Calculated properties

clean molybdenum (110) surface, reaction MoCp2H2 → MoH(C5H5)2* + H* (MoCp2H2 = bis(cyclopentadienyl)dihydridomolybdenum) at a full inhibitor layer of butanethiol (bound by BuSH → C4H9S* + ½ H2; 5.9 per nm²), less one molecule per cell,, 1.54 nm² slab cell, gas phase at 10 Pa
functional: transition-state theory on rev-vdW-DF2//r2SCAN+rVV10
remark: not checked against measurements; from a constrained structure, not a true saddle; the inhibitors move aside, over an unknown barrier; the top may be a constrained point on the way into the layer; with estimated vibrations
decadic logarithm of the rate coefficient in s⁻¹ for reaction out of the adsorbed state at 250 °C: -2.0

boron-doped tetragonal ZrO₂ (space group P42/nmc) with B on 6.25% of its cation sites and compensating vacancies on 1.56% of its O sites, zero pressure, one Zr₃₀B₂O₆₃ SQS
functional: r2SCAN+rVV10
remark: not checked against measurements; the tetragonal cell is distorted, and is tetragonal only on average
average ion-clamped dielectric constant ε_∞: 4.92

reaction HCl* + O* → OH* + Cl* on Si-terminated C54-TiSi2(111)
functional: r2SCAN+rVV10//rev-vdW-DF2
remark: not checked against measurements
reaction energy E_rxn, non-interacting separate adsorbates: -0.62 eV

SiHF₃ adsorbed on the Ir(111) surface
functional: r2SCAN+rVV10//rev-vdW-DF2
remark: the same calculation in rev-vdW-DF2 missed its lab check on binding energies
ΔG_ads (harmonic approximation, 200 °C, 10 Pa): 0.76 eV
ΔG_ads (harmonic approximation, 300 °C, 10 Pa): 0.97 eV
ΔG_ads (harmonic approximation, 400 °C, 10 Pa): 1.18 eV

bare wurtzite ZnO(10-10), reaction ZnCl2* + PEt3(g) → ZnCl2(PEt3)* at a top Zn atom (originally bonded to 3 O), 1.34 nm² cell
functional: rev-vdW-DF2//r2SCAN+rVV10
remark: not checked against measurements; a state may be metastable
reaction energy for uptake of the ligand: -1.55 eV

In-Ga-Zn oxide (amorphous, 3:1:2 metal atomic ratio), Zn atom (bonded to 4 O; 3.95 Å from the defect) at an O vacancy holding one H (charge +1; as H on metal; the missing O was bonded to 3 In; nearest metals In at 2.0 Å, In at 2.3 Å, In at 2.5 Å, Zn at 3.6 Å and In at 3.7 Å)
functional: r2SCAN meta-GGA
remark: such values missed their lab check; a learned potential made the glass
⁶⁷Zn NQCC (C_Q): 20.9 MHz
electric-field-gradient (EFG) asymmetry η: 0.59

4H-silicon carbide, O interstitial defect, 4H phase, q = 0, C lattice site with 4 C–Si distances of 1.88–1.90 Å
functional: r2SCAN meta-GGA
remark: such values missed their lab check; the frozen core may make Si's shifts 10 to 20% too large
Si 2p XPS binding energy shift from the pristine host (initial-state approximation, one atom 5.0 Å away from the defect center): -0.16 eV

underdense amorphous InGaZnO₄ of density 5.24 g/cm³, O atom (neighbours Ga at 1.79 Å (which has 4 O), Ga at 1.87 Å (5 O), Zn at 1.91 Å (4 O)), defect-free, melt-quenched sample 3, broadened by 1 eV, energy scale aligned to the experimental peak of ZnO
functional: r2SCAN with half a core hole
remark: not checked against measurements; a learned potential made the glass
maximum cross-section σ_max of the 1st of 2 O K-edge absorption peaks: 0.98 Mb
peak absorption cross section at the oxygen K edge (2nd peak out of 2): 1.37 Mb

amorphous In-Ga-Zn oxide (In:Ga:Zn = 10:1:1), O atom (bonded to 3 In and 1 Zn at 1.99 to 2.23 Å), defect-free, quenched sample 4
functional: LAK on r2SCAN geometries
remark: such values missed their lab check; a learned potential made the glass
¹⁷O quadrupole coupling constant (C_Q): -2.75 MHz

In-Ga-Zn oxide (amorphous, 2:3:1 metal atomic ratio), Zn atom (bonded to 5 O; 3.56 Å from the defect) at an O vacancy (charge +2; the missing O was bonded to 1 In, 2 Ga and 1 Zn; nearest metals Ga at 1.9 Å, Ga at 2.2 Å, Zn at 2.3 Å, In at 2.7 Å and Ga at 3.0 Å)
functional: HSE06 on r2SCAN geometries
remark: such values missed their lab check; a learned potential made the glass
⁶⁷Zn NQCC (C_Q): 25.3 MHz

ZrO₂:Gd (Pca2₁, 6.25% cation-site substitution, 1.56% of O sites vacant for charge balance), (111) thin film under 0% biaxial strain, one quasirandom Zr₃₀Gd₂O₆₃ supercell
functional: DFT (PBEsol)
remark: not checked against measurements
average low-frequency dielectric constant at constant strain: 27.8
out-of-plane static dielectric constant at fixed strain: 27.0
average ion-clamped dielectric constant ε_∞: 5.42
static dielectric tensor component ε_11 at fixed strain, with 1 along the long axis a: 22.5
ε_22^S (static): 29.0
static dielectric tensor component ε_33 at fixed strain, with 3 along the polar axis c: 31.9

clean ruthenium (0001) surface, reaction HfCp(NMe2)3 → Hf(C5H5)(NMe2)2* + NMe2* (HfCp(NMe2)3 = (cyclopentadienyl)tris(dimethylamido)hafnium) at a full inhibitor layer of methanethiol (bound by MeSH → CH3S* + ½ H2; 6.3 per nm²), less one molecule per cell,, 1.57 nm² slab cell, gas phase at 10 Pa
functional: transition-state theory on r2SCAN+rVV10
remark: not checked against measurements; the inhibitors move aside, over an unknown barrier; the product can fall back, so it assumes a further step that takes 1 s; with estimated vibrations
log10 of the net turnover frequency in s⁻¹ at 150 °C, neglecting competing reactions: -33.8
log10 of the net turnover frequency in s⁻¹ at 250 °C, neglecting competing reactions: -31.2
log10 of the net turnover frequency in s⁻¹ at 350 °C, neglecting competing reactions: -29.5

gaseous RhO(acac)(CO), acac: acetylacetonate
functional: ωB97X-D3(BJ)
dipole moment μ: 4.07 D

isolated Cu atom on substrate-free 1H-TaS₂ single layer with a through-thickness S divacancy, one S atom missing from each face at the same lateral site, as-landed position, N_sheet = 46 with PBC
functional: rev-vdW-DF2
Φ (atom side): 5.82 eV

amorphous In-Ga-Zn oxide (In:Ga:Zn = 2:1:2), Zn atom (bonded to 5 O; to 4 O without the defect; 3.77 Å from the defect) at interstitial H (charge -1; as a hydroxyl; nearest metals Zn at 2.3 Å, In at 2.5 Å, Zn at 2.5 Å, In at 2.6 Å and Ga at 2.7 Å)
functional: LAK on r2SCAN geometries
remark: such values missed their lab check; a learned potential made the glass; it may ionize in a larger cell; metals trap two of the electrons, and in HSE06 such forms are almost never as stable as charge +1; includes a lasting rearrangement of the glass
⁶⁷Zn NQCC (C_Q): -15.8 MHz

otherwise hydrogen-terminated 4H-SiC(0001̄) surface with steps one bilayer high, reaction Cl* → Cl(g) (desorption of a radical) at a surface Si atom at a step's edge, neighbouring Si site occupied by H, cell area 2.62 nm²
functional: RPBE//r2SCAN+rVV10
remark: not checked against measurements
E_des: 4.25 eV

clean tungsten (110) surface, reaction WCl5 → WCl4* + Cl* at a full inhibitor layer of bis(dimethylamino)dimethylsilane (bound by SiMe2(NMe2)2 → SiC4H12N* + C2H6N*; 1.3 per nm²), 1.48 nm² slab cell, gas phase at 10 Pa
functional: transition-state theory on optB88-vdW//r2SCAN+rVV10
remark: not checked against measurements; from a constrained structure, not a true saddle; the adsorbed precursor is ionized, so this holds only at about one per cell; the rate leaves out the wait in a deeper state, so may be far too fast; the top may be a constrained point on the way into the layer; with estimated vibrations
Arrhenius activation energy of the reaction from the adsorbed state at 400 °C: 0.41 eV
decadic logarithm of the rate coefficient in s⁻¹ for reaction out of the adsorbed state at 400 °C: 9.9

the aqueous oxidation of the Si-H bond of Si(AsH2)(SiH3)(OH)-H (a cluster model of silicon with arsenic) by HO2⁻, 3 further explicit waters, etchant at 1 mol/L, multistep oxidation
functional: ωB97M-V/C-PCM//B3LYP-D4
remark: this method missed its lab check; the change with temperature is unreliable; probably too high, as this functional overestimates saddles with a long O-O bond
decadic logarithm of the Eyring–Polanyi rate per bond in s⁻¹ at 80 °C with etchant at 1 mol dm⁻³: 2.1

C-covered fcc Al(111), 8.1 C atoms nm⁻², random deposition followed by annealing, averaged over 2 configurations, surface cell area 111 Å²
functional: LAK + Boltzmann transport
remark: the same calculation in r2SCAN missed its lab check
diffuse scattering fraction 1 - p (0 for specular scattering): 0.915
resistivity increase due to surface scattering times film thickness, per surface, for thick films: 8.85 μΩ cm nm

Si–N scission by OH⁻(aq) in SiH₂(NH₂)-NHSiH₃ (H-rich nitride/polysilazane cluster model), plus 3 explicit H2O, etchant conc. 1 M, proceeding associatively
functional: PBE0-D3(BJ)/SMD//B3LYP-D4
remark: this method missed its lab check; ωB97M-V's Si-N barriers are far below those from measured etch rates
ΔG‡(25 °C, largest rise from reactants or any earlier minimum): 50.1 kJ/mol
decadic logarithm of the Eyring–Polanyi rate per bond in s⁻¹ at 25 °C with etchant at 1 mol dm⁻³: 4.0

gas-phase reaction Zr(vinyl)Cl3 → ZrHCl3 + C2H2
functional: PBE0-D3(BJ)
remark: not checked against measurements; the saddle lies below the separated products
enthalpy of activation at 298 K (one step): 180.0 kJ/mol
Δ‡S (one step, 298 K, 1 bar): -6 J/(mol K)

V_O containing one H in amorphous In_5Ga_1Zn_6O_x, in charge state -1, with hydrogen bound to three indium atoms (1.81, 2.08, 2.21 Å) and 2.47 Å from the nearest oxygen
functional: r2SCAN meta-GGA
remark: a learned potential made the glass; this method's wavenumbers just missed their lab check
highest harmonic wavenumber of H: 1576 1/cm
H Bader charge: -0.47 e

SiH2(NMe2)2 adsorbed on Si(100)-(2×1), with one H on each dimer atom, non-dissociative adsorption, θ = 0.85 nm⁻²
functional: ωB97M-V//r2SCAN+rVV10
remark: not checked against measurements
adsorption energy, defined as E(adsorbate/surface) − E(surface) − E(free adsorbate): -0.65 eV

SF₄ precursor or reactant on an unpassivated α-Al₂O₃(0001) surface, non-dissociative adsorption, θ = 0.73 nm⁻²
functional: RPBE-D3//r2SCAN+rVV10
remark: not checked against measurements; partly dissociated, with a bond stretched by over 18%; at best metastable, as a reacted form is lower in r2SCAN+rVV10
adsorption energy, defined as E(adsorbate/surface) − E(surface) − E(free adsorbate): -1.60 eV